yttrium magnesium scandium selenide YMgScSe<sub>4</sub> in Imma, #74, absolute temperature 300 K
functional: r2SCAN+rVV10
median free path ℓ of the phonons that carry heat: 97 nm
median v<sub>g</sub> of heat-carrying phonons: 2.2 km/s
median lifetime of the phonons responsible for heat conduction: 38 ps

ordered InSb<sub>0.5</sub>P<sub>0.5</sub> in I-42d, #122, absolute temperature 600 K
functional: r2SCAN+rVV10
median free path ℓ of the phonons that carry heat: 190 nm
median v<sub>g</sub> of heat-carrying phonons: 2.2 km/s
median lifetime of the phonons responsible for heat conduction: 92 ps

barium calcium copper nitride BaCa<sub>4</sub>Cu<sub>2</sub>N<sub>4</sub> in P4/ncc, #130, absolute temperature 600 K
functional: r2SCAN
median free path ℓ of the phonons that carry heat: 12 nm
median v<sub>g</sub> of heat-carrying phonons: 2.4 km/s
median lifetime of the phonons responsible for heat conduction: 5.3 ps

D022 Ni<sub>3</sub>V, absolute temperature 600 K
functional: r2SCAN
median free path ℓ of the phonons that carry heat: 8.2 nm
median v<sub>g</sub> of heat-carrying phonons: 2.7 km/s
median lifetime of the phonons responsible for heat conduction: 3.4 ps

CuSnIrS4 in Imma, at 300 K
functional: r2SCAN
median free path ℓ of the phonons that carry heat: 82 nm
median v<sub>g</sub> of heat-carrying phonons: 2.5 km/s
median lifetime of the phonons responsible for heat conduction: 29 ps

In6Se7 in P21/m, at 300 K
functional: r2SCAN+rVV10
median free path ℓ of the phonons that carry heat: 4.1 nm
median v<sub>g</sub> of heat-carrying phonons: 1.2 km/s
median lifetime of the phonons responsible for heat conduction: 3.4 ps

lithium indium tungstate in C2/c, #15, absolute temperature 600 K
functional: r2SCAN
median free path ℓ of the phonons that carry heat: 9.2 nm
median v<sub>g</sub> of heat-carrying phonons: 2.4 km/s
median lifetime of the phonons responsible for heat conduction: 3.6 ps

SnMoO2 in P2/c, at 600 K
functional: r2SCAN+U+rVV10
median free path ℓ of the phonons that carry heat: 5.9 nm
median v<sub>g</sub> of heat-carrying phonons: 2.4 km/s
median lifetime of the phonons responsible for heat conduction: 2.1 ps